First-principles data

Formula; Symmetry; Case; Method; Remark; Weakest principal silicon-29 hyperfine coupling [MHz]; ²⁹Si hyperfine parameter A_2 (principal values ordered by magnitude) [MHz]; Largest-magnitude principal component of A(²⁹Si) [MHz]
diamond cubic Si; Fd-3m, No. 227; substitutional silver, charge -1, spin 1, about C3v symmetry, nucleus: Si with 3 Si at 2.32 to 2.35 Å and 1 Ag at 2.46 Å, 2.46 Å from the atom with the most spin, mean of 3 alike; HSE06 hybrid DFT; "the ground state is unsure; the isotropic part lacks core polarization"; -61.9; -62.0; -114
3C-SiC; F-43m; vacancy of C, 3C polytype, charge +1, spin 1/2, about Cs symmetry, nucleus: Si with 3 C at 1.86 to 1.90 Å, 3.04 Å from the atom with the most spin; HSE06 hybrid DFT; the isotropic part lacks core polarization; -88.7; -91.0; -136
alpha-quartz SiO2; P3221; N on O's site next to interstitial H, charge -1, spin 1/2, about C1 symmetry, nucleus: Si with 4 O at 1.66 to 1.70 Å, 2.29 Å from the atom with the most spin; HSE06 hybrid DFT; "this charge is never the stable one; the isotropic part lacks core polarization"; -568; -569; -663
beta-Si3N4; -; oxygen interstitial, charge -1, spin 1/2, about Cs symmetry, nucleus: Si with 4 N at 1.72 to 1.74 Å, 2.82 Å from the atom with the most spin, mean of 2 alike; HSE06 hybrid DFT; "this charge is never the stable one; the isotropic part lacks core polarization"; 0.87; 3.28; 3.37
wurtzite AlN; P63mc, No. 186; silicon replacing aluminum, charge 0, spin 1/2, about Cs symmetry, nucleus: Si with 4 N at 1.80 to 1.89 Å, part of the defect and with the most spin; HSE06 hybrid DFT; "this charge is never the stable one; the isotropic part lacks core polarization"; -88.9; -89.1; -152
sinoite (Si2N2O); -; oxygen divacancy, charge +1, spin 1/2, about Cs symmetry, nucleus: Si with 3 N at 1.69 to 1.70 Å, with the most spin, mean of 2 alike; HSE06 hybrid DFT; "this charge is never the stable one; the isotropic part lacks core polarization"; -131; -131; -196
HfSiO4; I41/amd, No. 141; missing silicon atom, charge -3, spin 1/2, about Cs symmetry, nucleus: Si with 4 O at 1.62 to 1.63 Å, 3.73 Å from the atom with the most spin; HSE06 hybrid DFT; "this charge is never the stable one; the isotropic part lacks core polarization"; -23.0; -23.2; -31.5
zinc-blende SiGe; F-43m; B on Ge's site next to a vacancy of Si, an ordered alloy, charge 0, spin 1/2, about Cs symmetry, nucleus: Si with 4 Ge at 2.40 to 2.41 Å, 2.4 Å from the atom with the most spin, mean of 2 alike; HSE06 hybrid DFT; the isotropic part lacks core polarization; -2.65; -4.89; -16.5